Simulation summary

monoclinic Ag1 Ga1 Se1 Te1 (Cm), (010) surface plane, 7.9 Å film
functional: PET-OMAD-S (machine-learned potential)
remark: doubtful: the cells may differ in a second way, such as a distortion that only some of them made, so their differences needn't come from the stated change
surface energy: 0.29 J/m²

cubic SrSi2, (001) surface plane, 6.6 Å film
functional: HSE
theoretical band gap: 0.00 eV
lab value: bulk SrSi2 (SrSi2 type, P4332): band gap 0.04 eV (thermal gap from carrier density at 180-300 K, Hall carrier density)

rhombohedral Sb2 Te3 (R-3m), two-dimensional structure, 2 layers
functional: r²SCAN+D3(BJ)
electron affinity: 4.19 eV

cubic Mg3 S4 Zn1 (Pm-3m), neutral point defect V_S (next to 6 Mg), 32-atom cell, from the pure elements
functional: GGA-PBEsol
remark: doubtful: it includes the strain energy of another functional's geometry
formation energy: 3.73 eV

CoFe (R-3m)
functional: GGA-PBEsol
lattice constant a: 2.493 Å
lattice constant c: 12.09 Å

LaNi2As2 (P4/nmm), (100) surface, 6.4 Å film
functional: GGA-PBE
mean distance to the nearest neighbour: 2.503 Å
distance between the film's outermost nuclei: 4.800 Å
shortest distance between two atoms: 2.317 Å

trigonal Hf1 S2 Se2 Zr1 (P-3m1), point defect Cl_Se, 1 in 8
functional: r²SCAN+D3(BJ)
substitution energy: -0.40 eV

monoclinic Li2CO3, (001) surface plane, 11.5 Å film
functional: GGA-PBEsol
remark: doubtful: it includes the strain energy of another functional's geometry
surface energy: 0.31 J/m²

Ru2Sb2TeS (P21), (001) surface, 12.0 Å film
functional: LAK
remark: doubtful: it includes the strain energy of another functional's geometry
surface energy: 1.29 J/m²

orthorhombic N4 Ta3 W1 (Imm2)
functional: GGA-PBEsol
density of states within about 0.2 eV of the Fermi level: 0.287 states/eV per atom

hexagonal As1 P1 Ta2 (P-6m2), (11-20) surface plane, 6.7 Å film
functional: GGA-PBE
mean distance to the nearest neighbour: 2.506 Å
distance between the film's outermost nuclei: 5.736 Å
shortest distance between two atoms: 2.455 Å

tetragonal Ag1 As1 Fe1 (P4/nmm), (001) surface plane, 6.0 Å film
functional: GGA-PBEsol
remark: doubtful
mean distance to the nearest neighbour: 2.487 Å
distance between the film's outermost nuclei: 3.825 Å
shortest distance between two atoms: 2.375 Å